Calculated properties

We ran r²SCAN+SOC on the (110) facet of CuY5Te4 (space group I4/m) (film thickness 6.7 Å) and found that its work function is 3.4 eV.
When the (010) facet of TlAgS (space group Pnma) (film thickness 6.5 Å) is calculated with DFT-LDA, the ionization potential is 5.1 eV.
When the (100) facet of Sr5O4 (space group I4/m) (film thickness 8.2 Å) is calculated with GGA-PBEsol (remark: doubtful), the work function is 1.8 eV.
We ran DFT-LDA on neutral V_{Sn} (site 2 of 2) in BiSn5Y8 (space group I-4) (periodic cell with 28 atoms) and found that its density of states within about 0.4 eV of the Fermi level is 0.832 states/eV per atom.
We ran r²SCAN+rVV10 on Ta_{Sr} in Cu2SrO3 (space group Cmmm) (1 out of 6) (remark: doubtful: it includes the strain energy of another functional's geometry) and found that its substitution energy is 1.3 eV.
When As_{S} in SnAg2MgS4 (space group P-42m) (1 out of 16) is calculated with r²SCAN+D3(BJ)-ATM, the net spin moment of the cell is 1 μB and the largest spin moment on one atom is 0.308 μB.
We ran BLYP on Zn3Mg3Ni4Sr2 (space group Cmmm) (remark: doubtful: the cell and its end members may not have kept one structure) and found that its energy of mixing from SrNi2Zn3 and SrNi2Mg3 in the P6/mmm structure is -4.158 meV/atom.
We ran PET-OMAD-S (machine-learned potential) on Pb6Sn6S8TeSe3 (space group Cm) and found that its formation energy is -0.5 eV per atom.
We ran GGA-PBEsol on Ba_{Ti} in L12 Pt3Ti (1 out of 8) (remark: doubtful) and found that its substitution energy is 3.1 eV.
When Br_{Se} (next to 1 Ag and 3 Pt) in AgPt2Se4 (space group P2/m) (1 out of 16) is calculated with r²SCAN, the substitution energy is 0.8 eV.
When a sheet of Mo3TaSe8 (space group Pm) (N = 2 layers) is calculated with r²SCAN+rVV10, the cleavage energy is 0.4 J/m².
We ran MS2 on HfS2Cl2 (space group C2/m) and found that its mean electron effective mass is 2.42 electron masses.
We ran r²SCAN on neutral F_{i} in RbGeSbBr6 (space group P312) (relative to the pure elements, supercell of 27 atoms) and found that its formation energy is -0.2 eV.
When Sr_{Ba} (8-fold site) in Zr2Ba2O5 (space group P4/mmm) (1 out of 8) is calculated with r²SCAN+SOC (remark: doubtful: the k-points may have missed a band edge, or a crossing of bands), the theoretical gap between filled and empty levels is 0.037 eV.
We ran TM on θ-TaN (space group P-6m2) and found that its density of states within about 0.4 eV of the Fermi level is 0.047 states/eV per atom.
When neutral Ru_{Se} in cubic RuSe2 (periodic cell with 24 atoms) is calculated with r²SCAN, the net spin moment of the cell is 2 μB and the largest spin moment on one atom is 1.252 μB.
We ran r²SCAN on neutral As_{In} (site 5 of 5) in GaIn5P4As2 (space group P3m1) (periodic cell with 36 atoms) and found that its mean outward shift of the defect site's first shell of neighbours is -0.004 Å and its largest shift of a host atom is 0.013 Å.
When MoRhP (space group Pnma) is calculated with HSE, the density of states within about 0.4 eV of the Fermi level is 0.254 states/eV per atom.
When CuAuCa2 (space group P4/mmm) is calculated with r²SCAN, the density of states within about 0.4 eV of the Fermi level is 0.622 states/eV per atom.
When Mn substituting for Cu in CuAl5 (space group P-3m1) (1 in 4) is calculated with r²SCAN, the density of states within about 0.4 eV of the Fermi level is 0.384 states/eV per atom, the spin polarisation near the Fermi level is -1.64 %, the net spin moment of the cell is 2.971 μB and the largest spin moment on one atom is 3.279 μB.
We ran PET-OMat-S (machine-learned potential) on Nb substituting for Hg in cinnabar (HgS) (space group P3221) (1 in 12) (remark: doubtful: it includes the strain energy of another functional's geometry) and found that its substitution energy is 0.5 eV.
We ran GGA-PBEsol on Mg substituting for Al in Ti3Al (space group P63/mmc) (1 in 6) and found that its substitution energy is 1.8 eV.
We ran GGA-PBEsol on Ir_{Pt} in Al6Cu2NiPt (space group Cm) (1 out of 4) and found that its substitution energy is 0.1 eV.
We ran HSE on Ni substituting for Cr in WMoCrC3 (space group P-6) (1 in 6) and found that its substitution energy is 2.3 eV.
We ran PET-OMat-S (machine-learned potential) on the (0001) surface of Co (space group P6/mmm) (11.2 Å film) and found that its surface energy is 2.7 J/m². Experiment gives Co (Fm-3m) a mean surface energy of 2.282 J/m² (high temperature, near melting point).
We ran r²SCAN on Cu2SiTe3 (space group Cc) (remark: doubtful: it includes the strain energy of another functional's geometry) and found that its formation energy is -0.1 eV per atom.
When RuLa3Te (space group C2/m) is calculated with r²SCAN (remark: doubtful: the cell's symmetry or starting geometry may have kept it from a lower structure), the density of states within about 0.4 eV of the Fermi level is 0.669 states/eV per atom.
When the (110) facet of Ir4FeRu4 (space group I4/mmm) (film thickness 11.3 Å) is calculated with GGA-PBEsol, the net magnetic moment is 0.2 μB per atom.
We ran r²SCAN+rVV10 on the (10-10) surface of La2Cu3Si (space group P63/mmc) (14.3 Å film) and found that its surface energy is 1.2 J/m².
We ran GGA-PBEsol on AlGa2Ag3Se6 (space group I-4) and found that its hole mass (harmonic mean over directions) is 0.178 m_e.
We ran DFT-LDA on vanadium substituting for uranium in USiS (space group P4/nmm) (1 out of 8) and found that its density of states within about 0.4 eV of the Fermi level is 1.581 states/eV per atom, its spin polarisation near the Fermi level is 40.47 %, its net spin moment of the cell is 10.98 μB and its largest spin moment on one atom is 1.568 μB.
We ran HISS on a sheet of WMoS2Te2 (space group P2/m) (1 layer) (remark: doubtful) and found that its electron affinity is 3.1 eV.